Computed values

a mean-field microkinetic model on RPBE//rev-vdW-DF2 (worse than guessing on published processes) gives thermal ALD of rhodium on Rh(100) with [RhCl(CO)2]2 as the precursor, followed by O3 and then H2 (doses: 10 Pa for 2 s then 100 Pa for 10 s then 100 Pa for 10 s, with 5 s purges) (remark: this model missed its lab check; the model has no sink for the precursor's carbon, so any that stays limits growth; saturation is unsure, as dense layers rebuild the surface; unlimited, CVD-like growth from an endless supply of gas) a net Rh atom uptake per ALD cycle at 200 °C of 9.4 atoms/nm² and a net Rh atom uptake per ALD cycle at 300 °C of 330 atoms/nm².